{"compound": "thermal PtSi ALD on PtSi(011) (Si termination, b < a < c) with PtCl₂(CO)₂ as the precursor and SiHCl₃ followed by H₂ as co-reactants", "system": "doses: 10 Pa for 2 s then 100 Pa for 10 s then 100 Pa for 10 s, with 5 s purges", "method": "a mean-field microkinetic model on r²SCAN+rVV10//rev-vdW-DF2 (worse than guessing on published processes)", "remark": "this model missed its lab check; growth from the precursor alone may be false; the model has no sink for the precursor's carbon, so any that stays limits growth; some by-products' volatility is assumed; saturation is unsure, as dense layers rebuild the surface; no growth of PtSi, with solid C favoured; that may be false, as this functional puts deposition too far uphill", "net Pt growth per cycle (100 °C) [atoms/nm²]": 0.00, "net Si growth per cycle (100 °C) [atoms/nm²]": 0.00}